Q: What does RPBE//rev-vdW-DF2 give for the reaction NH3* → NH2* + H* on Ru(0001) precovered with 1.9 chd per nm² (1.59 nm² cell, chd: 1,3-cyclohexadiene) (remark: not checked against measurements)?
A: The reaction energy (each species adsorbed separately) is -0.24 eV.